Simulation summary

Compound  Case  Theory  Remark  log₁₀ of the desorption rate coefficient in s⁻¹ at 200 °C  log₁₀ of the desorption rate coefficient in s⁻¹ at 300 °C  log₁₀ of the desorption rate coefficient in s⁻¹ at 400 °C
BH2OH adsorbed on the Mo(110) surface  -  detailed balance with unit sticking on RPBE//rev-vdW-DF2  the same calculation in rev-vdW-DF2 missed its lab check on binding energies  2.2  4.9  6.7
SiCl3I on tetragonal MoSi2(112) with Si termination  -  detailed balance with unit sticking on rev-vdW-DF2  this method missed its lab check on binding energies  11.8  12.5  13.0
AlH2Cl adsorbed on the Al/Ni-terminated NiAl(110) surface  -  detailed balance with unit sticking on RPBE//rev-vdW-DF2  the same calculation in rev-vdW-DF2 missed its lab check on binding energies  2.6  5.0  6.7
CF4 adsorbed on the Ir(211) surface  -  detailed balance with unit sticking on rev-vdW-DF2  this method missed its lab check on binding energies  13.1  13.3  13.3
CH4 adsorbate on Al-terminated γ-TiAl (110)  -  detailed balance with unit sticking on optB88-vdW//rev-vdW-DF2  the same calculation in rev-vdW-DF2 missed its lab check on binding energies  11.2  11.3  11.3
atomic Br adsorbed on Si-terminated ZrSi2(021) (axes c < a < b)  -  detailed balance with unit sticking on r²SCAN+rVV10//rev-vdW-DF2  the same calculation in rev-vdW-DF2 missed its lab check on binding energies  -23.7  -17.1  -12.5
SiI3OC(CH3)(CHC(CH3)(O)) on the Ni/Si termination of NiSi(111)  -  detailed balance with unit sticking on r²SCAN+rVV10//rev-vdW-DF2  the same calculation in rev-vdW-DF2 missed its lab check on binding energies; a lower, chelated state may have been missed  -8.5  -3.6  -0.1
SiClI3 on the Si-terminated (021) facet of TiSi2 in the C49 structure (axis convention a < c < b)  -  detailed balance with unit sticking on rev-vdW-DF2  this method missed its lab check on binding energies; some starts fell apart, so it may be short-lived  11.6  12.6  13.2
PF3(ads) on PtSi(011) (b < a < c setting) with outermost Si layer  -  detailed balance with unit sticking on r²SCAN+rVV10//rev-vdW-DF2  the same calculation in rev-vdW-DF2 missed its lab check on binding energies  9.9  11.0  11.8
SiClF3* on the Ni-terminated δ-Ni2Si(100) surface (axes b < a < c)  -  detailed balance with unit sticking on rev-vdW-DF2  this method missed its lab check on binding energies  11.4  12.1  12.5
SiH2Cl2 adsorbed on RhSi(011) (MnP type, b < a < c setting) with Si termination  -  detailed balance with unit sticking on rev-vdW-DF2  this method missed its lab check on binding energies; some starts fell apart, so it may be short-lived  11.2  11.9  12.3
C2H2 adsorbed on Rh(211)  -  detailed balance with unit sticking on RPBE//rev-vdW-DF2  the same calculation in rev-vdW-DF2 missed its lab check on binding energies  -6.4  -2.3  0.5
Al(N(CH3)2)2(MeCp) adsorbed on Al/Sc-terminated Al3Sc(111)  -  detailed balance with unit sticking on r²SCAN+rVV10//rev-vdW-DF2  the same calculation in rev-vdW-DF2 missed its lab check on binding energies  -2.2  1.9  4.6
SiH3CH3 adsorbed on the (010) surface of ScSi with mixed Sc/Si termination (lattice parameters c < a < b)  -  detailed balance with unit sticking on rev-vdW-DF2  this method missed its lab check on binding energies  4.4  6.4  7.7
HCl adsorbed on Ru(0001)  -  detailed balance with unit sticking on rev-vdW-DF2  this method missed its lab check on binding energies; some starts fell apart, so it may be short-lived  10.6  11.1  11.4
Ti(N(CH3)2)4 adsorbed on Al-terminated Al3Ti(110)  -  detailed balance with unit sticking on optB88-vdW//rev-vdW-DF2  the same calculation in rev-vdW-DF2 missed its lab check on binding energies  6.6  9.5  11.4
Al(C2H5)2(acac) adsorbed on Al-terminated RuAl(100)  acac: acetylacetonate  detailed balance with unit sticking on r²SCAN+rVV10//rev-vdW-DF2  the same calculation in rev-vdW-DF2 missed its lab check on binding energies  -8.1  -3.0  0.5
Cu(dmap)2 adsorbed on Cu(111)  dmap: 1-dimethylamino-2-propoxide  detailed balance with unit sticking on r²SCAN+rVV10//rev-vdW-DF2  the same calculation in rev-vdW-DF2 missed its lab check on binding energies  -9.7  -4.8  -1.5
CH3NCH2 adsorbed on Co(0001)  -  detailed balance with unit sticking on optB88-vdW//rev-vdW-DF2  the same calculation in rev-vdW-DF2 missed its lab check on binding energies  3.3  5.8  7.5
CH3CHNCH3(ads) on Al-terminated CuAl2(001), θ phase  -  detailed balance with unit sticking on optB88-vdW//rev-vdW-DF2  the same calculation in rev-vdW-DF2 missed its lab check on binding energies  -4.8  -0.8  2.0
H2 adsorbed on Si/Ti-terminated Ti5Si3(0001)  -  detailed balance with unit sticking on rev-vdW-DF2  this method missed its lab check on binding energies; the program warned about an electronic state  10.9  11.4  11.8
AlH3(N(CH3)3) adsorbed on Al/Co-terminated CoAl(110)  -  detailed balance with unit sticking on optB88-vdW//rev-vdW-DF2  the same calculation in rev-vdW-DF2 missed its lab check on binding energies  -17.3  -11.3  -7.2
Si2Cl6(ads) on IrSi(011) (b < a < c setting) with outermost Si layer  -  detailed balance with unit sticking on optB88-vdW//rev-vdW-DF2  the same calculation in rev-vdW-DF2 missed its lab check on binding energies  9.9  11.0  11.8
Al(CH2CHCH2)Cl2 adsorbed on the Al/Rh-terminated RhAl(110) surface  -  detailed balance with unit sticking on optB88-vdW//rev-vdW-DF2  the same calculation in rev-vdW-DF2 missed its lab check on binding energies  -6.7  -2.3  0.9
SiH3CH3 adsorbed on Co/Si-terminated CoSi(100)  -  detailed balance with unit sticking on r²SCAN+rVV10//rev-vdW-DF2  the same calculation in rev-vdW-DF2 missed its lab check on binding energies; the slab's lower magnetic state isn't used  1.2  3.8  5.6
CO2 adsorbate on Ru/Si-terminated RuSi(110) in the CsCl structure  -  detailed balance with unit sticking on rev-vdW-DF2  this method missed its lab check on binding energies  12.4  12.5  12.6
atomic F adsorbed on Mo/N-terminated β-Mo2N(001)  -  detailed balance with unit sticking on optB88-vdW//rev-vdW-DF2  the same calculation in rev-vdW-DF2 missed its lab check on binding energies  -41.8  -32.0  -25.1
MoO2Cl adsorbed on the (110) facet of Mo3Si with Si as the terminating layer  -  detailed balance with unit sticking on optB88-vdW//rev-vdW-DF2  the same calculation in rev-vdW-DF2 missed its lab check on binding energies  -25.7  -18.0  -12.6